- rhombohedral Mo₆Cr₇ (R3̄m, no. 166): SevenNet-0 (machine-learned potential) elastic constant C44 55.89 GPa, Poisson's ratio (Hill average) 0.405, longitudinal speed of sound in a polycrystal 6.088 km/s, transverse speed of sound in a polycrystal 2.433 km/s, elastic Debye temperature 342.7 K